formula & symmetry & system & method & remark & result \\
\hline
TlPbI₃ & Cmcm & +1.5% shear deformation between [001] and [100] & DFT-PBE & - & mean NN distance 3.309 angstrom; minimum first-shell distance around I 3.257 angstrom; longest center-to-vertex distance in the I coordination polyhedron 3.491 angstrom \\
δ-MoN & P6₃mc & -1% axial strain in the [11̄00] direction & DFT (r2SCAN) & doubtful: the cells may differ in a second way, such as a distortion that only some of them made, so their differences needn't come from the stated change & mean NN distance 2.148 angstrom; minimum first-shell distance around Mo 2.128 angstrom; longest center-to-vertex distance in the Mo coordination polyhedron 2.232 angstrom \\
MoMn3O8 & P2/m & +2% biaxial strain in the (001) plane, other dimensions held & DFT-PBE & - & mean NN distance 1.931 angstrom; minimum first-shell distance around Mn 1.896 angstrom; longest center-to-vertex distance in the Mn coordination polyhedron 2.025 angstrom \\
Sn₃Se₅Te & - & two-dimensional (2D) nanosheet, lattice fixed to that of Mo₃Se₅Te & DFT (r2SCAN) & - & mean NN distance 2.615 angstrom; thickness between the outermost atoms 7.310 angstrom; avg. NN distance at the Sn site (6 neighbors) 2.942 angstrom \\
Pb₂Se₂VO₈Cl & P2₁ & +2.25% shear deformation between [010] and [100] & DFT (r2SCAN) & - & mean NN distance 1.905 angstrom; minimum first-shell distance around O 1.636 angstrom; longest center-to-vertex distance in the O coordination polyhedron 1.978 angstrom \\
Y₃CdAlS₇ & P6₃ & ε_biax = +1.5% in the (0001) plane, all other strains zero & DFT-PBEsol & - & mean NN distance 2.498 angstrom; minimum first-shell distance around Al 2.261 angstrom; longest center-to-vertex distance in the Al coordination polyhedron 2.262 angstrom \\
Pb₂HgSTe₂ & P3m1 & lattice fixed to that of Cd₂HgSTe₂ & DFT-PBEsol & - & mean NN distance 2.810 angstrom; avg. NN distance at the Pb site (4 neighbors) 2.941 angstrom \\
SnSi3C4 & Amm2 & +4.5% uniaxial strain along [001], other dimensions held & DFT-PBE & - & mean NN distance 1.952 angstrom; minimum first-shell distance around Si 1.877 angstrom; longest center-to-vertex distance in the Si coordination polyhedron 2.041 angstrom \\